Simulation summary

We ran PBEsol+DMFT on a lead-on-indium substitution (Pb_In) in InFeF3 in #221 (1 out of 8) and found that its maximum dynamically screened moment of a d shell in the paramagnetic state is 3.918 Bohr magnetons and its max. instantaneous d moment is 3.929 Bohr magnetons.
We ran PBEsol on MgV2Pd9 in #123 and found that its DOS near E_F (about ±0.4 eV) is 0.891 states/eV per atom, its DOS spin polarization near E_F is 20.54 % and its largest local magnetic moment (spin contribution) is 0.313 Bohr magnetons.
When Mg3HgSe2Te2 in Amm2 is calculated with PBEsol, the formation energy from the elements is -0.79 eV atom⁻¹.
When the (101) surface of TaPd in P4/mmm (11.5 Å film) is calculated with LDA, the DOS near E_F (about ±0.2 eV) is 0.990 states/eV per atom.
We ran r2SCAN on the (10-10) face of ScPd6Sn2 in #189 (12.9 Å thin film) and found that its specific surface energy is 1.22 J m-2.
When a boron-on-carbon substitution (B_C) (site 3 of 3) in Hf4Ti3C3N4 in #160 (16.7% B doping) is calculated with PBEsol, the DOS near E_F (about ±0.4 eV) is 0.314 states/eV per atom.
When Rb2CuAuI2Br4 in #69 is calculated with HSE06, the theoretical VBM–CBM gap is 1.29 eV.
We ran r2SCAN on Ge2Si13As in #1 (middle dopant pair) and found that its theoretical largest energy gap near the Fermi level is 0.439 eV and its theoretical electronic gap between occupied and empty levels is 0.000 eV.
We ran r2SCAN on a rhenium-on-tungsten substitution (Re_W) in Nb2WCo8Al in #160 (1 out of 4) and found that its DOS near E_F (about ±0.4 eV) is 0.956 states/eV per atom, its DOS spin polarization near E_F is -36.25 %, its net μ_spin per cell is 52.85 Bohr magnetons and its largest local magnetic moment (spin contribution) is 1.771 Bohr magnetons.
We ran AM05 on a cadmium-on-manganese substitution (Cd_Mn) in Sr3MnN3 in #63 (1 out of 4) and found that its net μ_spin per cell is 2.951 Bohr magnetons and its largest local magnetic moment (spin contribution) is 1.359 Bohr magnetons.
When CoIn in P6/mmm is calculated with PBEsol+DMFT, the maximum dynamically screened moment of a d shell in the paramagnetic state is 0.780 Bohr magnetons, the max. instantaneous d moment is 1.549 Bohr magnetons and the mass enhancement m*/m is 2.373.
When a neutral arsenic-on-bismuth antisite defect (As_Bi) in Pd5BiAs in #123 (28 atoms per supercell) is calculated with r2SCAN+SOC, the DOS near E_F (about ±0.4 eV) is 0.507 states/eV per atom.
When a barium-on-calcium substitution (Ba_Ca) in Ca2Ni4InSb3 in #21 (1 out of 6) is calculated with PBEsol, the DOS near E_F (about ±0.4 eV) is 0.564 states/eV per atom.
We ran PET-OMAD-S (machine-learned potential) on Sr3Mg2Au3Sn in #38 and found that its VRH shear modulus G is 17.03 GPa, its Young's modulus E in the Hill approximation is 45.45 GPa, its VRH Poisson's ratio is 0.335, its longitudinal sound speed in the polycrystalline material is 3.045 km/s, its isotropic aggregate V_S is 1.518 km/s and its Debye characteristic temperature from elastic data is 172.3 K.
We ran HISS on the (100) face of RbLiBr2 in #71 (4.3 Å thin film) and found that its electron affinity is 1.47 eV.
We ran r2SCAN on Tl2HgSe2 in #55 and found that its bulk elastic modulus is 16 GPa.